Simulation summary

Task: estimate the DFT (PBEsol) result for CoCu in P6₃/mmc, hexagonal (+1.6% [11̄00] uniaxial strain, lateral dimensions fixed).
Answer: near-Fermi-level density of states (DOS, window half-width ≈ 0.2 eV) 1.062 states/eV per atom, average band velocity magnitude at E_F 3.066 10⁵ m/s, spin polarisation in the vicinity of the Fermi level -67.11 %, largest local spin magnetic moment μ_spin 1.539 μ_B, strain energy E_s 2.770 meV per atom and uniaxial stress (tension positive) 5.106 GPa